| compound | space group | system | functional | remark | result |
|---|---|---|---|---|---|
| BaSm<sub>5</sub>Al<sub>3</sub>Si<sub>9</sub>ON<sub>20</sub> | P1 | F at an interstitial site | the study of a defect in HSE06 (with r²SCAN's lattice and size correction) | 4f levels left out | E<sub>C</sub> − E<sub>D</sub> (HSE06) 3.11 eV; acceptor transition level of the defect above the valence band maximum (HSE06) 0.93 eV; HSE06 ionization energy of the deepest defect level, measured from the nearer band edge 0.93 eV |
| K<sub>4</sub>SrU<sub>3</sub>O<sub>12</sub> | Im-3m | Sc on the Sr site | the study of a defect in HSE06 (with r²SCAN's lattice and size correction) | - | E<sub>C</sub> − E<sub>D</sub> (HSE06) 1.52 eV; HSE06 ionization energy of the deepest defect level, measured from the nearer band edge 1.52 eV |
| Ca<sub>4</sub>ZrTi<sub>3</sub>Ge<sub>4</sub>O<sub>20</sub> | P-1 | Nb on the Ti site | the study of a defect in HSE06 (with r²SCAN's lattice and size correction) | - | E<sub>C</sub> − E<sub>D</sub> (HSE06) 0.74 eV; HSE06 ionization energy of the deepest defect level, measured from the nearer band edge 0.74 eV |
| AgGaTeSe | I2<sub>1</sub>2<sub>1</sub>2<sub>1</sub> | N at an interstitial site | the study of a defect in HSE06 (with r²SCAN+rVV10's lattice and size correction) | - | E<sub>C</sub> − E<sub>D</sub> (HSE06) 1.19 eV; acceptor transition level of the defect above the valence band maximum (HSE06) 1.12 eV; HSE06 ionization energy of the deepest defect level, measured from the nearer band edge 0.21 eV |
| Ca<sub>4</sub>ZrN<sub>4</sub> | P-1 | Cl on the N site | the study of a defect in HSE06 (with r²SCAN's lattice and size correction) | - | E<sub>C</sub> − E<sub>D</sub> (HSE06) 0.38 eV; HSE06 ionization energy of the deepest defect level, measured from the nearer band edge 0.43 eV |
| ZnBe<sub>3</sub>Te<sub>4</sub> | P-43m | Ga on the Be site | the study of a defect in HSE06 (with r²SCAN's lattice and size correction) | - | E<sub>C</sub> − E<sub>D</sub> (HSE06) 0.74 eV; acceptor transition level of the defect above the valence band maximum (HSE06) 1.95 eV; HSE06 ionization energy of the deepest defect level, measured from the nearer band edge 0.74 eV |
| CdGa<sub>4</sub>P<sub>4</sub>S | R3m | Bi on the Cd site | the study of a defect in HSE06 (with r²SCAN's lattice and size correction) | - | E<sub>C</sub> − E<sub>D</sub> (HSE06) 1.03 eV; acceptor transition level of the defect above the valence band maximum (HSE06) 1.78 eV; HSE06 ionization energy of the deepest defect level, measured from the nearer band edge 1.03 eV |
| Cd2Ge2As3P | C2 | Bi on Cd's site | a hydrogen-like model (on r²SCAN+rVV10's band mass) | a hydrogen-like estimate | E<sub>C</sub> − E<sub>D</sub> (HSE06) 0.00 eV |
| MgZn<sub>2</sub>Se<sub>3</sub> | Cc | B on the Zn site | a hydrogen-like model (on r²SCAN's band mass) | a hydrogen-like estimate | E<sub>C</sub> − E<sub>D</sub> (HSE06) 0.03 eV; HSE06 ionization energy of the deepest defect level, measured from the nearer band edge 0.03 eV |
| Ga3AlN4 | Pm | Bi on Al's site | the study of a defect in HSE06 (with r²SCAN's lattice and size correction) | - | E<sub>C</sub> − E<sub>D</sub> (HSE06) 1.61 eV; HSE06 ionization energy of the deepest defect level, measured from the nearer band edge 1.61 eV |
| tetraindium tritelluride | Pnnm | F at an interstitial site | the study of a defect in HSE06 (with r²SCAN+rVV10's lattice and size correction) | - | E<sub>C</sub> − E<sub>D</sub> (HSE06) 0.06 eV; acceptor transition level of the defect above the valence band maximum (HSE06) 0.46 eV; HSE06 ionization energy of the deepest defect level, measured from the nearer band edge 0.06 eV |
| Ba4Sn3O10 | Cmce | Cr on Sn's site | the study of a defect in HSE06 (with r²SCAN's lattice and size correction) | - | E<sub>C</sub> − E<sub>D</sub> (HSE06) 3.65 eV; acceptor transition level of the defect above the valence band maximum (HSE06) 2.05 eV; HSE06 ionization energy of the deepest defect level, measured from the nearer band edge 2.05 eV |
| Mg6Se5S | C2/m | Mn on Mg's site | the study of a defect in HSE06 (with r²SCAN's lattice and size correction) | - | E<sub>C</sub> − E<sub>D</sub> (HSE06) 2.58 eV; HSE06 ionization energy of the deepest defect level, measured from the nearer band edge 0.20 eV |
| tialite (dialuminium titanium pentaoxide) | - | F at an interstitial site | the study of a defect in HSE06 (with r²SCAN's lattice and size correction) | - | E<sub>C</sub> − E<sub>D</sub> (HSE06) 3.46 eV; acceptor transition level of the defect above the valence band maximum (HSE06) 1.39 eV; HSE06 ionization energy of the deepest defect level, measured from the nearer band edge 1.39 eV |
| tetrafluorobenzoquinone | P2<sub>1</sub>/c | As on the C site | the study of a defect in HSE06 (with r²SCAN+rVV10's lattice and size correction) | - | E<sub>C</sub> − E<sub>D</sub> (HSE06) 2.42 eV; HSE06 ionization energy of the deepest defect level, measured from the nearer band edge 0.41 eV |
| luzonite Ga3AlAs4 | P-43m | Sb on Ga's site | the study of a defect in HSE06 (with r²SCAN's lattice and size correction) | - | E<sub>C</sub> − E<sub>D</sub> (HSE06) 0.38 eV; HSE06 ionization energy of the deepest defect level, measured from the nearer band edge 0.76 eV |
| MgZn2Te3 | Cc | In on Mg's site | the study of a defect in HSE06 (with r²SCAN+rVV10's lattice and size correction) | - | E<sub>C</sub> − E<sub>D</sub> (HSE06) 0.52 eV; acceptor transition level of the defect above the valence band maximum (HSE06) 2.06 eV; HSE06 ionization energy of the deepest defect level, measured from the nearer band edge 0.52 eV |
| scheelite-type scandium orthovanadate | I4<sub>1</sub>/a | missing Sc atom | the study of a defect in HSE06 (with r²SCAN's lattice and size correction) | - | E<sub>C</sub> − E<sub>D</sub> (HSE06) 2.78 eV; acceptor transition level of the defect above the valence band maximum (HSE06) 1.32 eV; HSE06 ionization energy of the deepest defect level, measured from the nearer band edge 1.49 eV |
| Ca2Bi10O17 | P1 | Y on Ca's site | the study of a defect in HSE06 (with r²SCAN+rVV10's lattice and size correction) | - | E<sub>C</sub> − E<sub>D</sub> (HSE06) 0.54 eV; acceptor transition level of the defect above the valence band maximum (HSE06) 3.03 eV; HSE06 ionization energy of the deepest defect level, measured from the nearer band edge 0.54 eV |
| beta-trisilicon tetranitride | - | O at an interstitial site | the study of a defect in HSE06 (with r²SCAN's lattice and size correction) | - | E<sub>C</sub> − E<sub>D</sub> (HSE06) 4.99 eV; acceptor transition level of the defect above the valence band maximum (HSE06) 1.94 eV; HSE06 ionization energy of the deepest defect level, measured from the nearer band edge 2.48 eV |
| Be<sub>2</sub>GeSiAs<sub>4</sub> | I-4 | Se on the As site | a hydrogen-like model (on r²SCAN's band mass) | a hydrogen-like estimate | E<sub>C</sub> − E<sub>D</sub> (HSE06) 0.03 eV; HSE06 ionization energy of the deepest defect level, measured from the nearer band edge 0.03 eV |
| CdAlSbSe | R3m | Os on the Al site | the study of a defect in HSE06 (with r²SCAN's lattice and size correction) | - | E<sub>C</sub> − E<sub>D</sub> (HSE06) 0.32 eV; HSE06 ionization energy of the deepest defect level, measured from the nearer band edge 0.32 eV |
| Ga<sub>2</sub>MoO<sub>6</sub> | P4<sub>2</sub>/mnm | Na at an interstitial site | the study of a defect in HSE06 (with r²SCAN's lattice and size correction) | - | E<sub>C</sub> − E<sub>D</sub> (HSE06) 0.14 eV; HSE06 ionization energy of the deepest defect level, measured from the nearer band edge 0.14 eV |
| CaTi3O7 | Pnma | Al on Ca's site | the study of a defect in HSE06 (with r²SCAN's lattice and size correction) | - | E<sub>C</sub> − E<sub>D</sub> (HSE06) 0.97 eV; HSE06 ionization energy of the deepest defect level, measured from the nearer band edge 0.97 eV |